Calculations on orthorhombic barium lead fluoride (Ba2PbF6) in Immm, no. 71 with PBEsol yield a calculated smallest direct gap of 5.241 eV.
With r2SCAN, we obtain for the (010) facet of orthorhombic hafnium cobalt silicide (HfCoSi3) in Cmmm, no. 65 (thickness t = 10.2 Å) a work function of 5.13 eV.
Calculations on tetragonal yttrium lutetium aluminum nitride (YLu5Al2N2) in I4/mmm, no. 139 with r2SCAN yield a volume of 20.1 Å³/atom.
With PBEsol, we obtain for the (11-20) surface of HgZn2S2Se in P3m1 (4.0 Å film) an electron affinity of 3.86 eV.
With HSE06, we obtain for the (100) facet of tetragonal LiBaBi intermetallic in P4/nmm, no. 129 (thickness t = 12.4 Å) a calculated band gap of 1.19 eV.
Calculations on a tetragonal Cs2IrClBr5(100) slab in I4mm, no. 107 (thickness t = 3.7 Å) with BEEF-vdW yield a net moment of 0.11 μB/atom.
With r2SCAN, we obtain for the (10-10) facet of hexagonal Mg2Ga intermetallic in P-62m, no. 189 (thickness t = 13.4 Å) a density of states within about 0.2 eV of the Fermi level of 0.273 states/eV per atom.
Calculations on neutral Kr at an interstitial site in trigonal potassium nickel rhodium chloride (KNiRhCl6) in P312, no. 149 (27 atoms/cell) with r2SCAN yield a largest shift of a host atom of 0.571 Å.
With HSE06, we obtain for the (100) surface of Ag2SiSe3 in Cmc21 (12.0 Å film) an electron affinity of 3.86 eV.
With SevenNet-l3i5 (machine-learned potential), we obtain for Ca6NiSb2 in P-62m a lowest optical phonon at the zone centre (negative if imaginary) of 53.78 cm⁻¹.
With HSE06, we obtain for an Al-for-Si substitution (4-fold site) in rhombohedral CoPdGe2Si2 in R3m, no. 160 (1/8 substitution) a density of states within about 0.4 eV of the Fermi level of 0.205 states/eV per atom.
Calculations on a free-standing 2D crystal of MoSSe with MVS (remark: doubtful) yield an ionization energy of 6.30 eV.